{"formula": "Hf5SnSe12", "sg": "F222", "xc": "SG4", "remark": "doubtful: the cell and its end members may not have kept one structure", "energy of mixing from SnSe2 and HfSe2 in the Fdd2 structure [meV/atom]": 26.72}
{"formula": "HfSn5Se12", "sg": "C2", "xc": "GGA-PBEsol", "remark": "doubtful: the cell and its end members may not have kept one structure", "energy of mixing from SnSe2 and HfSe2 in the Fdd2 structure [meV/atom]": 48.20}